Q: What does r²SCAN+rVV10 give for the etch step (*Ge)(*Si)SiCl2 + HCl(g) → (*Ge)SiCl3 + *SiH (HCl breaking the Si-Si back bond; once the site has reacted with 1 HCl) on Si0.5Ge0.5(100)-(2×1):Cl (one Cl per dimer atom) (1.22 nm² cell) (remark: includes the strain of a crowded layer; one random arrangement of the alloy; other bonds change too)?
A: The length of the new Si-Cl bond in the product is 2.04 Å and the length of the new Si-H bond in the product is 1.48 Å.

Task: estimate the rev-vdW-DF2//r²SCAN+rVV10 result for SiMe3Cl adsorbed on bare amorphous Al2O3 (coverage 0.90 per nm², intact) (remark: not checked against measurements; one small patch, and a learned potential made the glass; at best metastable, as a reacted form is lower in r2SCAN+rVV10).
Answer: adsorption energy (negative if bound) -0.83 eV

Task: estimate the HSE06 result for a Zn–vacancy defect pair (Zn_Ga–V_P) in Ga1 P1 (charge +1, spin 1/2, about C3v symmetry, nucleus: P with 4 Ga at 2.36 Å, 5.79 Å from the atom with the most spin, mean of 6 alike) (remark: this charge is never the stable one; the isotropic part lacks core polarization).
Answer: isotropic ³¹P hyperfine coupling a 16.0 MHz and axial ³¹P hyperfine coupling b (A∥ = a + 2b) 1.29 MHz

Q: What does PBEsol on HSE06 geometries give for S on O's site next to W on Hf's site in monoclinic HfO2 (P21/c) (charge 0, spin 1, on the O site with 3 Hf at a mean 2.08 Å, about C1 symmetry, nucleus: Hf with 7 O at 2.04 to 2.23 Å, 3.49 Å from the atom with the most spin)?
A: The net spin on the atom (in its Voronoi cell) is 0.006 electrons.

Task: estimate the r²SCAN+rVV10 result for the short-circuited Cr/PbZr0.5Ti0.5O3/Cr heterostructure (tetragonal P4mm film, all layers (001)-oriented) (17 cation planes thick, ending in (Zr,Ti)O2, ordered alloy, bcc Cr strained to fit the film, abrupt single-domain model, at the interface that the polarization points toward) (remark: not checked against measurements).
Answer: areal density of contacts from the film's Zr to the electrode's Cr 15.7 per nm², shortest length of contacts from the film's Zr to the electrode's Cr 2.74 Å and mean length of contacts from the film's Zr to the electrode's Cr 2.81 Å

Task: estimate the r²SCAN+rVV10 result for Mo on Zn's site in ZnTe (F-43m) (remark: the spin is unsure; this charge state isn't settled).
Answer: local moment on the Mo atom (charge +2, in its PAW sphere) 1.82 μB, local moment on the Mo atom (charge +1, in its PAW sphere) 2.46 μB and local moment on the Mo atom (charge -1, in its PAW sphere) 0.89 μB

Task: estimate the PBEsol result for the band of the rock of CH3 bonded to C (mixed with the twist of CH2 bonded to C and Zn; the highest in wavenumber of 4 such; one mode per cell) at the reacting site after the step ZnEt2 → ZnEt* + Et* on Ru(0001), with a quarter layer of O in hcp hollows (2×2) (1.0 nm² cell) (remark: such values missed their lab check in r2SCAN+rVV10; the product may have lower forms).
Answer: harmonic wavenumber 1190 cm-1

Task: estimate the RPBE-D3//r²SCAN+rVV10 result for SiH3(NMe2) adsorbed on hydroxylated tetragonal SrTiO3(001), SrO-ended, with 3.3 OH that bridge two Sr and 3.3 lattice OH per nm² (coverage 0.83 per nm², intact) (remark: not checked against measurements; the real surface's reconstruction is left out; the surface is metastable, as it has a lower form; a bond of the surface opens).
Answer: adsorption energy (negative if bound) -1.06 eV